When orthorhombic Cs2SO4 is calculated with r²SCAN+rVV10 (remark: the highest polar mode's), the TO phonon frequency at Γ is 1136 cm⁻¹.